Computed values

crystal & symmetry & functional & modulus of rigidity (G) [GPa] & modulus of elasticity in tension [GPa] \\
\hline
Ti3TeS5 & P3m1 & r²SCAN & 20 & 49 \\
V4AlSn & P4/mmm & r²SCAN & 81 & 195 \\
gamma-Na2BeF4 & Pnma & r²SCAN & 23 & 58 \\
NbCoO4 & C2/m & r²SCAN & 81 & 212 \\
Ru2Ta & Pnma & r²SCAN & 120 & 314 \\
NiCo7Si16 & Fm-3m & r²SCAN & 84 & 221 \\
Ti5Sb & C2/m & r²SCAN & 48 & 126 \\
AlZn2Nb & P4/mmm & r²SCAN & 93 & 227 \\